Calculated properties

According to r2SCAN, MgPd3 (P63/mmc) has an unscreened free-carrier plasma energy ħω_p of 4.72 eV, a minimum principal-axis bare plasma energy ħω_p,min of 4.09 eV, a lowest plasmon energy of 7.22 eV, a plasmonic quality factor −ε_1/ε_2 at 633 nm of 0.26, a solar absorptance of an opaque sample of 35 % and a T_lum (film thickness 10 nm) of 25 %. According to r2SCAN, Sr2Au2Ga (C2/c) has an unscreened free-carrier plasma energy ħω_p of 3.26 eV, a minimum principal-axis bare plasma energy ħω_p,min of 2.94 eV, a lowest plasmon energy of 9.03 eV, a plasmonic quality factor −ε_1/ε_2 at 633 nm of 0.84, a solar absorptance of an opaque sample of 35 % and a T_lum (film thickness 10 nm) of 38 %. According to r2SCAN, Tb3Pd7P4 (C2/m) has an unscreened free-carrier plasma energy ħω_p of 2.61 eV, a minimum principal-axis bare plasma energy ħω_p,min of 2.19 eV, a lowest plasmon energy of 15.99 eV, a solar absorptance of an opaque sample of 51 %, a T_lum (film thickness 10 nm) of 31 % and a hyperbolic spectral bandwidth Δ(ħω) of 0.00 eV. At the r2SCAN level, TiV4Mo (F-43m) shows an unscreened free-carrier plasma energy ħω_p of 3.21 eV, a lowest plasmon energy of 10.53 eV, a solar absorptance of an opaque sample of 37 %, a T_lum (film thickness 10 nm) of 10 % and an interband ε_2 averaged over 800–2500 nm of 48.